baddeleyite-type hafnium oxide, W_Hf–S_O complex, in its lowest form at each charge | hybrid DFT (HSE06) (remark: the supercell may bias an open shell's anisotropy; not checked against measurements) | slope of the formation energy with tensile biaxial strain in the (001) plane (charge 0) -235 meV/% | slope of the formation energy with tensile strain under uniaxial stress along [100] (charge 0) -15 meV/%
m-zirconia, V_O–Nb_Zr complex, in its lowest form at each charge | DFT (r2SCAN) (remark: the supercell may bias an open shell's anisotropy; not checked against measurements) | slope of the formation energy with tensile biaxial strain in the (001) plane (charge -1, Fermi level at the valence band top) -29 meV/% | slope of the formation energy with tensile strain under uniaxial stress along [100] (charge -1, Fermi level at the valence band top) -43 meV/%
rutile tin dioxide, Ni_Sn, in its lowest form at each charge | DD-r2SCAN (remark: the spin is unsure; the supercell may bias an open shell's anisotropy; not checked against measurements) | slope of the formation energy with tensile biaxial strain in the (001) plane (charge -1, Fermi level at the valence band top) 63 meV/% | slope of the formation energy with tensile strain under uniaxial stress along [100] (charge -1, Fermi level at the valence band top) 12 meV/%
α-quartz SiO2 in P3221, B on Si's site next to Sn on Si's site, in its lowest form at each charge | DD-r2SCAN (remark: the supercell may bias an open shell's anisotropy; not checked against measurements) | slope of the formation energy with tensile biaxial strain in the (001) plane (charge 0) 6 meV/% | slope of the formation energy with tensile strain under uniaxial stress along [100] (charge 0, minimum over orientations) -30 meV/% | slope of the formation energy with tensile strain under uniaxial stress along [100] (charge 0, maximum over orientations) 52 meV/%
magnesium oxide (MgO) in Fm-3m, N_O–Ga_Mg complex, in its lowest form at each charge | DD-r2SCAN (remark: the pair may not be bound; the supercell may bias an open shell's anisotropy; not checked against measurements) | slope of the formation energy with tensile biaxial strain in the (001) plane (charge +2, Fermi level at the valence band top, minimum over orientations) -108 meV/% | slope of the formation energy with tensile biaxial strain in the (001) plane (charge +2, Fermi level at the valence band top, maximum over orientations) -75 meV/% | slope of the formation energy with tensile strain under uniaxial stress along [110] (charge +2, Fermi level at the valence band top, minimum over orientations) -51 meV/% | slope of the formation energy with tensile strain under uniaxial stress along [110] (charge +2, Fermi level at the valence band top, maximum over orientations) -35 meV/%
α-Al2O3 in R-3c, interstitial Rh, in its lowest form at each charge | hybrid DFT (HSE06) (remark: the supercell may bias an open shell's anisotropy; not checked against measurements) | slope of the formation energy with tensile biaxial strain in the (001) plane (charge +1, Fermi level at the valence band top) -265 meV/% | slope of the formation energy with tensile strain under uniaxial stress along [100] (charge +1, Fermi level at the valence band top) -93 meV/%
hexagonal La2O3 in P-3m1, Hf on La's site next to interstitial O, in its lowest form at each charge | hybrid DFT (HSE06) (remark: the supercell may bias an open shell's anisotropy; not checked against measurements) | slope of the formation energy with tensile biaxial strain in the (001) plane (charge +2, Fermi level at the valence band top) 34 meV/% | slope of the formation energy with tensile strain under uniaxial stress along [100] (charge +2, Fermi level at the valence band top, minimum over orientations) -22 meV/% | slope of the formation energy with tensile strain under uniaxial stress along [100] (charge +2, Fermi level at the valence band top, maximum over orientations) 59 meV/%
bixbyite indium oxide, Sn_In–C_O complex, in its lowest form at each charge | hybrid DFT (HSE06) (remark: the pair may not be bound; the supercell may bias an open shell's anisotropy; not checked against measurements) | slope of the formation energy with tensile biaxial strain in the (001) plane (charge +2, Fermi level at the valence band top, minimum over orientations) -133 meV/% | slope of the formation energy with tensile biaxial strain in the (001) plane (charge +2, Fermi level at the valence band top, maximum over orientations) 56 meV/% | slope of the formation energy with tensile strain under uniaxial stress along [110] (charge +2, Fermi level at the valence band top, minimum over orientations) -93 meV/% | slope of the formation energy with tensile strain under uniaxial stress along [110] (charge +2, Fermi level at the valence band top, maximum over orientations) 71 meV/%